Calculated properties

| crystal | space group | case | functional | remark | result |
|---|---|---|---|---|---|
| PtNi2CuAl2 | No. 99 | - | MACE-MPA-0 (machine-learned potential) | - | elastic tensor component C11 162.6 GPa; elastic tensor component C12 164.1 GPa; elastic tensor component C13 162.3 GPa; elastic tensor component C33 224.4 GPa; elastic tensor component C44 106.3 GPa |
| Zr2TiNi(110) surface | No. 99 | 8.7 Å film | LDA | doubtful: it includes the strain energy of another functional's geometry | surface energy σ 1.86 J/m^2 |
| L12 VRh3 | - | Sn incorporated on the Rh sublattice, 1 in 24 | r²SCAN+rVV10 | - | substitution energy 0.12 eV |
| PdAu6Cu | No. 123 | neutral Au vacancy (next to 8 Au and 4 Pd), 32-atom cell | HSEsol | - | density of electronic states g(E) within roughly 0.4 eV on either side of the Fermi level 0.253 states/eV per atom |
| InAl2GaP3Sb | No. 6 | - | r2SCAN | - | effective mass of electrons 0.17 mₑ |
| Y6Zn3Si2Ge | No. 12 | - | vdW-DF3-opt1 | - | calculated band gap 0.00 eV |
| cubic Laves phase GdNi2 | - | Y incorporated on the Gd sublattice, 1 in 8 | HSE06 | - | substitution energy -0.14 eV |
| Ba2GeTe2F2 | No. 115 | Sb incorporated on the Te sublattice, 1 in 8 | HSE06 | - | calculated maximum gap around the Fermi energy 0.470 eV; calculated E_gap (HOMO-LUMO) 0.000 eV |
| InSnI3 | C2/m | (001) surface, 11.6 Å film | HISS+SOC | doubtful: it includes the strain energy of another functional's geometry | surface energy σ 0.04 J/m^2 |
| Cd4SiSe6 | Cc | Al substituting for Si, 1 in 4 | PBEsol | - | substitution energy 0.37 eV |
| Rb2NiH4(100) surface | No. 139 | 14.6 Å film | GAM | - | calculated band gap 1.18 eV |
| AgNO3 (silver nitrate) | No. 167 | Hg incorporated on the Ag sublattice, 1 in 6 | HSE06 | - | calculated E_gap (HOMO-LUMO) 1.000 eV; net magnetic moment of the simulation cell (spin only) 1 Bohr magnetons; maximum site-projected spin moment 0.385 Bohr magnetons |
| Ra2Sn(311) surface | No. 225 | 10.2 Å film | SCAN+rVV10 | - | calculated band gap 0.00 eV |
| Hf4NbC5 | No. 87 | - | PET-OMat-S (machine-learned potential) | - | polycrystalline shear modulus in the Voigt-Reuss-Hill approximation 177.8 GPa; VRH Young's modulus 428.6 GPa; elastic tensor component C11 504.5 GPa; elastic tensor component C12 120.3 GPa; elastic tensor component C13 103.9 GPa; elastic tensor component C33 518.0 GPa |
| RuPtAl4 | No. 166 | Si incorporated on the Al sublattice (4-fold site), 1 in 16 | PBEsol+DMFT | - | maximum long-time d-shell magnetic moment in the paramagnetic phase 0.040 Bohr magnetons; largest unscreened (instantaneous) d-shell local moment 1.351 Bohr magnetons |
| HfTi3Se8 | P-3m1 | - | LDA | doubtful: it includes the strain energy of another functional's geometry | formation energy from the elements -1.17 eV atom⁻¹ |